First-principles data

With PBEsol+U, we obtain for Cr2O3 (space group R-3c) (remark: without LO-TO splitting) a maximum zone-center phonon frequency (no LO-TO splitting) of 658 1/cm.